Calculated properties

| crystal | space group | case | method | remark | result | measured |
|---|---|---|---|---|---|---|
| Cr2HfN3 | I4/mmm | - | MACE-MPA-0 (machine-learned potential) | - | elastic constant C44 43.83 GPa; Poisson's ratio (Hill average) 0.343; longitudinal speed of sound in a polycrystal 5.423 km/s; transverse speed of sound in a polycrystal 2.651 km/s; elastic Debye temperature 409.5 K | - |
| PbGe5C2 | P3m1 | P = 0.5 GPa | GFN1-xTB (tight binding) | - | density of states within about 0.4 eV of the Fermi level 0.176 states/eV per atom | - |
| Ag2Mg | Fd-3m | - | vdW-DF | - | bulk modulus 61 GPa | - |
| antifluorite Li2O | - | P = 1.5 GPa | HSE06@PBE | - | calculated band gap 6.71 eV | Li2O (Fm-3m) at ambient pressure: band gap 8.0 eV (single crystal) |
| VWS4 | P-6m2 | under biaxial strain of -3% in the (10-10) plane | PBE+D3(BJ) | - | calculated band gap 0.00 eV | - |
| AlGaInP3 | P3m1 | - | PET-OMAD-S (machine-learned potential) | - | elastic constant C44 31.29 GPa | - |
| ScNaK2F6 | P4/mmm | +1.6% (110) biaxial strain, out-of-plane dimension fixed | LDA | doubtful | electron effective mass 4.43 electron masses | - |
| AlBNSb | P3m1 | - | GGA-PBE | - | density of states within about 0.2 eV of the Fermi level 0.176 states/eV per atom | - |
| PdPt3Si4 | Pm | under biaxial strain of -2% in the (010) plane | GGA-PBEsol | - | lattice constant a 5.463 Å; lattice constant b 3.658 Å; lattice constant c 5.839 Å; density 11.44 g/cm³; mean distance to the nearest neighbour 2.411 Å; shortest distance from Pd to its first shell of neighbours 2.409 Å | - |
| Co2RuSi6 | P-3m1 | - | MACE-MPA-0 (machine-learned potential) | - | bulk modulus 173 GPa | - |
| Fe2CoPt5Ni2 | P4mm | +1% biaxial strain in the (100) plane | GGA-PBE | - | volume 13.8 Å³ per atom | - |
| Sn3PbGe4 | Amm2 | - | LAK | - | volume 31.6 Å³ per atom | - |
| W2MoSe6 | - | nanosheet | LDA+SOC | - | ionization energy 5.23 eV | - |
| GaZnMn6C2 | P4/mmm | - | GGA-PBEsol | - | magnetic moment 0.96 μB per atom | - |
| β-HfNCl | - | under biaxial strain of +2.4% in the (0001) plane | PET-OMAD-S+D3(BJ) (machine-learned potential) | - | energy relative to the unstrained cell 15.36 meV/atom; mean in-plane stress, positive in tension 6.086 GPa | - |
| Al4P2AsSb | Pmm2 | - | GGA-PBEsol | - | volume 23.1 Å³ per atom | - |